Calculated properties

* ordered Sc4FeIn1.5Ga1.5 [I4/mmm]: PET-OMat-S (machine-learned potential) transverse speed of sound in a polycrystal 2.782 km/s, elastic Debye temperature 343.3 K
* Cs3KNa2P3H3 [R3]: PET-MAD-S 1.6+D3(BJ) (machine-learned potential) transverse speed of sound in a polycrystal 1.897 km/s, elastic Debye temperature 207.7 K
* Sc4SbTe3S [Cm]: PET-OMat-S (machine-learned potential) transverse speed of sound in a polycrystal 2.489 km/s, elastic Debye temperature 276.7 K
* VFe2SnPb2 [Amm2]: PET-OMat-S (machine-learned potential) transverse speed of sound in a polycrystal 2.338 km/s, elastic Debye temperature 283.9 K
* Pb4CdSeS2Te2 [C2/m]: SevenNet-0 (machine-learned potential) transverse speed of sound in a polycrystal 1.388 km/s, elastic Debye temperature 150.4 K
* Mg4Zr4Pd3AuIn4 [P-43m]: PET-OMat-S (machine-learned potential) transverse speed of sound in a polycrystal 1.862 km/s, elastic Debye temperature 230.6 K
* BaCuSO [Pmmm]: DFT-PBEsol transverse speed of sound in a polycrystal 2.167 km/s, elastic Debye temperature 268.4 K
* ordered LaRu2Al0.5In1.5B [I4mm]: PET-MAD-S 1.6 (machine-learned potential) transverse speed of sound in a polycrystal 2.889 km/s, elastic Debye temperature 364.1 K
* Hf2Zr4CO2 [C2/m]: DFT-r2SCAN transverse speed of sound in a polycrystal 2.907 km/s, elastic Debye temperature 383.9 K
* Ta2TiVFe2 [C2/m]: DFT-PBEsol transverse speed of sound in a polycrystal 2.772 km/s, elastic Debye temperature 385.4 K
* Ba2HfZr2O8 [C2/m]: MACE-MPA-0 (machine-learned potential) transverse speed of sound in a polycrystal 2.536 km/s, elastic Debye temperature 329.1 K
* ordered Sc0.6Ga0.2Al0.2N [Imm2]: DFT-PBEsol transverse speed of sound in a polycrystal 5.433 km/s, elastic Debye temperature 822.2 K
* SrSO2 [Aea2]: DFT-PBEsol transverse speed of sound in a polycrystal 2.085 km/s, elastic Debye temperature 277.7 K
* Zn3STeSe [Cc]: PET-MAD-S 1.6 (machine-learned potential) transverse speed of sound in a polycrystal 2.366 km/s, elastic Debye temperature 274.8 K
* Ta4ReMo2Ir [Pmmm]: DFT-HSE06 transverse speed of sound in a polycrystal 2.858 km/s, elastic Debye temperature 374.6 K
* Sr2Ca3IrPd [P-1]: PET-MAD-S 1.6 (machine-learned potential) transverse speed of sound in a polycrystal 1.730 km/s, elastic Debye temperature 183.4 K